ωB97X-D3(BJ) predicts that the bimolecular gas-phase insertion step SiF2 + Ta(CH3)3Cl2 → Ta(SiF2CH3)(CH3)2Cl2 has a bond length r(Ta–C) (reactant 1, reacting bond) of 2.14 Å, a MBO of the reacting Ta–C bond in reactant 1 of 1.10 and a q_Hirshfeld(Ta) in the first reactant of 0.68 e.